{"formula": "dissociative electron capture by gaseous SnH₂Cl to give SnHCl⁻ and atomic hydrogen", "xc": "CCSD(T)//ωB97X-D3(BJ)", "remark": "not checked against measurements", "0 K thermochemical limit for the reaction [eV]": 0.14}